DFT results

1. Ni (Fm-3m): PBEsol a 3.467 Å, crystallographic density Dx 9.358 g/cm3, average distance from each atom to its closest neighbor 2.451 Å [experiment: a = 3.524 Å (fcc), density = 8.9 g/cm³ (fcc, 298 K)]
2. Zn8S7Se (No. 6), under uniaxial strain of +3% in the [010] direction, other dimensions fixed: PBE computed band-gap energy 1.72 eV
3. HgCl (Fm-3m): r2SCAN+D3(BJ) average distance from each atom to its closest neighbor 2.951 Å, a 5.902 Å, shortest distance between mercury and a neighbouring atom 2.951 Å
4. Ca2SnPI3 (No. 123): PET-OMat-S (machine-learned potential) Hill shear modulus 16.66 GPa, aggregate Young's modulus Y (VRH) 42.61 GPa, single-crystal elastic constant C11 72.38 GPa, single-crystal elastic constant C12 9.15 GPa, single-crystal elastic constant C13 13.99 GPa, single-crystal elastic constant C33 69.67 GPa